Calculated properties

Mo(110) (clean surface), surface Mo atom (bonded to 10 Mo, and to 2 C of the adsorbate; 0.1 Å above the adsorbate-free surface's top heavy atom) beside reacted tricarbonyl(2,3-dimethylbutadiene)ruthenium (split into C8H10O2Ru (on Mo) and CO (on Mo)), coverage 0.89 per nm² by r2SCAN ΔSCF on r2SCAN+rVV10 geometries (remark: its lab check passed, but had no case like this; other products may be lower) → EB(Mo 3d5/2) (EF = 0, calibrated to one experimental line) 227.66 eV, Mo 3d5/2 binding energy shift relative to the substrate peak -0.23 eV, initial-state Mo 3d5/2 chemical shift referenced to the substrate signal -0.26 eV, final-state contribution to the Mo 3d5/2 core-level shift relative to the substrate peak 0.03 eV